Calculated properties

DFT-HSE06 gives K3BaSbTe (Pmma) a calculated band gap of 1.06 eV.
DFT-r2SCAN predicts that ZnPt₃Ca₂ (R3̄m, #166) has a calculated band gap of 0.00 eV.